Simulation summary

ordered Zr0.5Ti0.5TaSi4 (space group C2), vanadium on the tantalum site, site fraction 1/6 / SG4 / density of states within about 0.4 eV of the Fermi level: 0.440 states/eV per atom
Ta3W2Mo2 (space group Fmmm) / r²SCAN+SOC / density of states within about 0.4 eV of the Fermi level: 0.619 states/eV per atom